NbB2 (space group P6/mmm), added Au atom, having taken the site of one B, which it pushed off by r2SCAN meta-GGA -> magnetic moment of Au 0 μB, relaxation volume 27.5 Å³, shortest Au-B distance 2.05 Å, shortest Au-Nb distance 2.63 Å